formula & system & functional & remark & result \\
\hline
non-crystalline In$_2$O$_3$ & O atom (bonded to 3 In; to 4 In without the defect; 2.51 Å from the defect) at an O vacancy holding two H (charge +2; as one H on metal and a hydroxyl; the missing O was bonded to 4 In; nearest metals In at 2.0 Å, In at 2.3 Å, In at 2.4 Å, In at 2.9 Å and In at 4.0 Å) & DFT (r2SCAN) & not checked against measurements; a learned potential made the glass; without the cell's charged background, about 0.2 eV higher per unit of positive charge; with the core hole its sign may differ & ΔE$_B$(O 1s, initial state) with respect to the pristine-film O average 0.19 eV; initial-state chemical shift of the O 1s XPS binding energy from the same atom's defect-free value -0.10 eV \\
Ru(CH$_2$CHCHCH$_2$)(CO)$_3$* dissociation to Ru(CH$_2$CHCHCH$_2$)(CO)$_2$* + CO* on CO-precovered Ru(0001) (7.5 CO nm⁻²) & surface cell area 1.59 nm² & optB88-vdW//rev-vdW-DF2 & the same calculation in rev-vdW-DF2 missed its lab check on clean surfaces' barriers; the saddle has no imaginary mode on a rigid slab; it binds differently on the clean surface & ΔE$_{TS}$ relative to the clean surface (gas-phase reference for both) 0.47 eV \\